Computed values

r2SCAN meta-GGA gives tetragonal In$_{2}$Zn [I4/mcm] a min. optical phonon freq. at Γ (imag. as negative) of 49.27 cm⁻¹. r2SCAN meta-GGA gives CuPt-ordered InP$_{0.5}$As$_{0.5}$ [R3m] a min. optical phonon freq. at Γ (imag. as negative) of 49.29 cm⁻¹, a κ$_{l}$,avg (300 K) of 36.83 W/(m·K), a κ$_{lat}$ ⊥ c at 300 K of 35.71 W/(m·K), a c-axis κ$_{lat}$ at 300 K of 39.05 W/(m·K) and an isotropic average of the lattice thermal conductivity tensor at 300 K in the absence of isotopic disorder of 36.94 W/(m·K). r²SCAN+rVV10 predicts that hexagonal ordered W$_{0.75}$Mo$_{0.25}$Se$_{2}$ [P-6m2] has a min. optical phonon freq. at Γ (imag. as negative) of 15.26 cm⁻¹. DFT (PBEsol) predicts that orthorhombic CaGaIr$_{2}$Y [Imm2] (+3% [001]/[100] shear strain) has a min. optical phonon freq. at Γ (imag. as negative) of 88.72 cm⁻¹.